Calculated properties

1. 3C-carborundum in F-43m, point defect Rh_Si: DD-RSH-CAM (remark: a lower state may be missing) emission width at 300 K (hole capture at charge 0) 0.38 eV